First-principles data

crystal  system  theory  remark  formation energy (against CH4(g) and H2(g)) [eV]  change in adsorption energy from the clean surface (positive if weaker) [eV]
CHCHCHCHCCC adsorbed on the Mo(110) surface precovered with 10.7 × 10^14 O atoms/cm²  1.12 nm² cell  RPBE//rev-vdW-DF2  the same calculation in rev-vdW-DF2 missed its lab check on clean surfaces; the layer rearranges into a higher form than its reference, and a lower one may exist; the layer has a lower arrangement that the search missed  11.68  3.62